Calculated properties

[DFT (r2SCAN)] rhombohedral Ba₂Pd₃Zn₁₄ [R3m]: net spin moment = 0.00 Bohr magnetons per atom